| crystal | space group | theory | enthalpy of formation [eV/atom] |
|---|---|---|---|
| NaGe₃P₃ | Pmc2₁ | vdW-DF3-opt2 | -0.18 |